HISS gives a substitutional W impurity at the Hf site (W(Hf)) in hafnium dioxide (HfO₂) (Pca2₁) (M_tot = 2 μ_B at q = -2, M_tot = 1 μ_B at q = -3) (remark: one charge is never the lowest (negative U); such values missed their lab check) an emission bandwidth at 0 K for hole capture by a center of charge -3 of 0.43 eV.
HSE06 predicts that Bi on Si's site next to Se on Si's site in diamond cubic Si (Fd-3m) (net spin 0 μB at charge +1 and 1 μB at charge 0) (remark: it has rearranged away from the named sites; such values missed their lab check) has a free-to-bound emission linewidth at 0 K (electron capture in charge state +1) of 0.07 eV and an emission bandwidth at 0 K for hole capture by a center of charge 0 of 0.08 eV.